First-principles data

HSE gives CsWAsO6 [Ima2] a calculated lowest direct bandgap of 4.05 eV, a calculated electronic band gap E$_{g}$ with SOC included of 3.80 eV and a calculated smallest direct gap including spin–orbit coupling (SOC) of 4.00 eV.
HSE predicts that Cs$_{2}$KWF$_{6}$ [R$\bar{3}$m] has a calculated lowest direct bandgap of 2.68 eV.